{"compound": "Ba4SbTe2Br", "space_group": "I4/mmm", "method": "PBEsol", "elastic modulus C13 [GPa]": 8.12, "elastic modulus C33 [GPa]": 61.50, "elastic modulus C44 [GPa]": 9.95, "Hill-averaged Poisson ratio": 0.262, "longitudinal wave speed cL in a polycrystal [km s⁻¹]": 3.158, "transverse wave speed cT in a polycrystalline solid [km s⁻¹]": 1.793}